crystal, symmetry, case, method, "avg. 1NN radial relaxation around the defect (+ outward, − inward) [Å]", maximum atomic displacement in the host lattice [Å]
NaLiNb2O6, R3, "neutral Nb-on-Li antisite, 40-atom cell", DFT-PBE, -0.124, 0.270